{"compound": "Ba2MnZn2As2O2", "space_group": "#139", "system": "+1% biaxial strain in the (001) plane, other dimensions held", "method": "TM", "density of states within about 0.2 eV of the Fermi energy [states/eV per atom]": 0.102, "spin polarization ratio near the Fermi energy [%]": -10.32, "largest local magnetic moment (spin contribution) [μ_B]": 4.285}